compound  functional  remark  heat of reaction ΔH at 298 K [kJ mol⁻¹]
the gas-phase ligand exchange Sn(CH3)4 + AlH3 → SnH(CH3)3 + AlH2(CH3)  PBE0-D3(BJ)//ωB97X-D3(BJ)  not checked against measurements  -20.8